Computed values

We ran r2SCAN+rVV10 on SrPt2As2 (P21/c, no. 14) and found that its Drude plasma frequency for E ∥ a is 2.11 eV, its ωp,b is 3.85 eV, its plasma frequency for light polarized along c is 2.76 eV and its plasma frequency maximized over polarization directions is 3.85 eV.

When Ti4As3 (I-43d) is calculated with r2SCAN+rVV10, the Drude plasma frequency for E ∥ a is 2.55 eV, the ωp,b is 2.55 eV, the plasma frequency for light polarized along c is 2.55 eV and the plasma frequency maximized over polarization directions is 2.55 eV.

We ran r2SCAN+rVV10 on Nb4As3 (Cmcm, no. 63) and found that its Drude plasma frequency for E ∥ a is 2.49 eV, its ωp,b is 2.30 eV, its plasma frequency for light polarized along c is 2.63 eV and its plasma frequency maximized over polarization directions is 2.63 eV.

When Nb3C2 (P-3m1, no. 164) is calculated with r2SCAN+rVV10, the Drude plasma frequency for E ∥ a is 4.72 eV, the ωp,b is 4.72 eV, the plasma frequency for light polarized along c is 3.20 eV and the plasma frequency maximized over polarization directions is 4.72 eV.